Computed values

formula, symmetry, case, method, remark, result
atomic Cl adsorbed on Ni/Si-terminated NiSi(111) precovered with 1.3 iPr-amd per nm², -, "1.54 nm² cell, iPr-amd: N,N'-diisopropylacetamidinate", rev-vdW-DF2, this method missed its lab check on clean surfaces, adsorption energy (negative if bound) -3.87 eV
CuAu-I ordered InGaAs2, -, "Sb dopant on a Ga site, ordered alloy, ground-state structure in each charge state", DFT-HSE06, not checked against measurements, "relaxation volume (charge +1, Fermi level at the valence band top) 19.8 Å³; relaxation volume (charge +1, Fermi level at the conduction band bottom) 36.5 Å³; slope of the formation energy with tensile biaxial strain in the (001) plane (charge +1, Fermi level at the valence band top) -127 meV/%; slope of the formation energy with tensile strain under uniaxial stress along [100] of the tetragonal cell (charge +1, Fermi level at the valence band top) -62 meV/%"
"N-adsorbed Nb(110) (θ = 6.5 N/nm², initially adsorbate-free surface)", -, "removal of one surface atom as Nb(g), surface area of 0.92 nm² per cell", RPBE//r2SCAN+rVV10, "not checked against measurements; a rebuilt layer, which a real surface needn't reach; an upper bound", "removal energy (at the easiest site found, with any ligands taken from the surface) 7.78 eV"
the transition state of the gas-phase oxygen transfer CuI + N2O → CuOI + N2, -, "triplet path, step 1 of 2", ωB97X-D3(BJ), -, magnitude of the imaginary frequency 175 cm-1; Cu-N distance (additional bond between the two reactants) 1.87 Å; Cu-N Mayer bond order (additional bond between the two reactants) 0.83; total Hirshfeld charge on the first reactant's atoms 0.17 e; net spin population on the first reactant's atoms 0.60
Os on Pt's site in free-standing monolayer 1T-PtS2, -, -, DFT-HSE06, such values missed their lab check, transition level above valence band (+1/0) 0.39 eV; transition level below conduction band (+1/0) 2.30 eV; transition level relative to the vacuum level (+1/0) -6.63 eV; transition level above valence band (0/-1) 1.72 eV; transition level below conduction band (0/-1) 0.97 eV; transition level relative to the vacuum level (0/-1) -5.30 eV
Li interstitial in a-TiN, -, "geometry-optimized from the largest cavities, site average", PBEsol on r2SCAN geometries, "the same calculation in r2SCAN missed its lab check; a learned potential made the glass; other atoms move most in some hops; the glass settled further at some sites; some hops end in hardly any well; an estimate, as the glass settled further at some sites; single hops understate the barrier to diffusion", solution energy at the easiest hop's saddle (against bulk Li) 0.44 eV
"pair of In2S3 monolayers isostructural with α-In2Se3 and stacked as AbBcA (lower, fourfold side down) and BaCcB (upper, fourfold side up)", -, "ε_biaxial = +4%, registry given bottom first, anions in caps", rev-vdW-DF2 with spin-orbit coupling, not checked against measurements, mean electrostatic potential at the upper layer's atoms minus the lower's -6.9 mV
"loss of one H atom from adsorbed CH2CHCH2 to the surface, forming CH2CHCH* and H*, on Al-terminated NiAl(100)", -, -, optB88-vdW//rev-vdW-DF2, the same calculation in rev-vdW-DF2 missed its lab check, activation barrier from the adsorbed reactant 1.29 eV
reaction CH3CH(CH3)OH* → CH3CH(CH2)OH* + H* on Ru(0001) precovered with 1.3 hfac per nm², -, "1.59 nm² cell, hfac: hexafluoroacetylacetonate", rev-vdW-DF2, this method missed its lab check on clean surfaces' barriers; the clean surface's cell may differ in width, "energy of the transition state less that on the clean surface, both relative to the gas -0.51 eV"
BeTe, F-43m, "in tension along [110], other stresses relaxed", DFT-r2SCAN, -, strain energy (at 30% tensile strain) 337.9 meV/atom; strain energy (at 32.5% tensile strain) 372.9 meV/atom
"Ge–O bond cleavage in Ge(OH)3-OSiH3, a cluster model of oxidized SiGe, via acidic hydrolysis with H3O⁺ in aqueous solution", -, "2 additional explicit H₂O, etchant at 1 mol L⁻¹, associative reaction path", ωB97M-V/SMD//B3LYP-D4, "this method missed its lab check; in ωB97M-V/SMD it lies below a neighboring minimum, so is no barrier from that side; probably too high, as the hydronium must stay beside the bond", "Gibbs energy of the first transition state relative to the separated reactants (Ge-O forms and H transfer, 25 °C) 35.0 kJ/mol"
tetragonal (P42/nmc) ZrO2:Al with Al at a cation-site fraction of 12.5% and compensating V_O at an O-site fraction of 3.12%, -, "coherent with the (111) plane of the polar phase at +2% biaxial strain, in its own most stable orientation, one SQS supercell (Zr28Al4O62)", r2SCAN+rVV10, "not checked against measurements; the tetragonal cell is distorted, and is tetragonal only on average", shortest edge of the pseudocubic cell 5.081 Å; middle edge of the pseudocubic cell 5.104 Å; longest edge of the pseudocubic cell 5.242 Å
Al2O3/4H-SiC(0001), -, C atom (bonded to 1 F at 1.48 Å and 3 Si at 1.88 to 1.90 Å; bonded to the added F; 1.1 Å into the 4H-SiC from the interface at the C face (000-1) of 4H-SiC) at a C dangling bond (backed by three Si) with added F (charge 0; 0.4 Å into the 4H-SiC from the interface at the C face (000-1) of 4H-SiC) in a stack, PBEsol ΔSCF on HSE06 geometries, atoms' shifts narrowly missed their lab check; one small model of the interface; includes a wider rearrangement of the stack, core-level C 1s binding-energy shift (relative to the same atom without the defect) 2.12 eV; initial-state part of the C 1s shift (relative to the same atom without the defect) 2.14 eV; final-state (screening) part of the C 1s shift (relative to the same atom without the defect) -0.02 eV
reaction Ir(MeCp)(cod)* → Ir(MeCp)* + cod* on Ir(211), -, "cod: 1,5-cyclooctadiene", optB88-vdW//rev-vdW-DF2, "the same calculation in rev-vdW-DF2 missed its lab check; an adsorbate's ring lies on the surface, and has nearly left its metal; DFT didn't follow the whole path; an earlier saddle may be higher", activation barrier from the adsorbed reactant 0.82 eV
(101)-oriented α-cristobalite SiO2 with 4.9 single surface silanol groups per square nanometer, -, "etch step (*O)SiF(CH3)2 + HF(g) → *OH + SiF2(CH3)2(g) (HF breaking the last Si-O back bond), simulation cell of 1.63 nm²", transition-state theory on RPBE//r2SCAN+rVV10, r2SCAN+rVV10 missed its lab check on barriers, "log10 of the rate of crossing the barrier in s⁻¹ (from the gas at 1 Torr, per free site, 25 °C) -12.9; log10 of the rate of crossing the barrier in s⁻¹ (from the gas at 1 Torr, per free site, 250 °C) -6.2; log10 of the rate of crossing the barrier in s⁻¹ (from the gas at 1 Torr, per free site, 600 °C) -2.6; log10 of the rate constant of crossing the barrier in s⁻¹ (from the adsorbed state, 25 °C) -5.3"
product complex (PC) for the ligand exchange GaF3(g) + GeH4(g) → GaHF2(g) + GeH3F(g), -, 2S+1 = 1, PW6B95-D3(BJ)//ωB97X-D3(BJ), not checked against measurements, enthalpy at 298 K relative to the separated reactants -75.2 kJ/mol